DFT results

PET-OMat-S (machine-learned potential) gives In2Ga2NSb3 [Pmm2] a highest zone-center phonon frequency of the computed cell of 455.7 cm^-1. r²SCAN predicts that B4Sb3As [P-43m] has a highest zone-center phonon frequency of the computed cell of 665.4 cm^-1 and an excess enthalpy over a mechanical mixture of F-43m BAs and F-43m BSb of 48.69 meV/atom. GGA-PBEsol predicts that normal spinel MgGa<sub>2</sub>O<sub>4</sub> has a highest zone-center phonon frequency of the computed cell of 679.1 cm^-1. DFT-LDA gives ordered Mg<sub>1.5</sub>Zn<sub>0.5</sub>OS [Pmm2] a highest zone-center phonon frequency of the computed cell of 621.9 cm^-1. GGA-PBEsol gives Cd<sub>2</sub>ZnSe<sub>2</sub>Te [Imm2] a highest zone-center phonon frequency of the computed cell of 195.9 cm^-1. r²SCAN predicts that ordered Sn<sub>0.5</sub>Si<sub>0.5</sub> [Amm2] has a highest zone-center phonon frequency of the computed cell of 441.2 cm^-1. r²SCAN predicts that β-SrBr<sub>2</sub> [Fm-3m] has a highest zone-center phonon frequency of the computed cell of 115.5 cm^-1. r²SCAN predicts that LiCu2VS3Se [Cm] has a highest zone-center phonon frequency of the computed cell of 473.5 cm^-1 and an excess enthalpy over a mechanical mixture of R3m Cu<sub>3</sub>VS<sub>3</sub>Se and R3m Li<sub>3</sub>VS<sub>3</sub>Se of -4.345 meV/atom.